We ran PBEsol on r2SCAN geometries on substitutional V on the Ru site at the maximum of the generalized stacking fault energy (GSFE) curve for 1/3[1-100] slip on the (0001) plane in ruthenium metal in P6₃/mmc (remark: not checked against measurements; the reference site may not be converged) and found that its segregation energy (on the site nearest the fault plane, negative if bound) is -0.117 eV.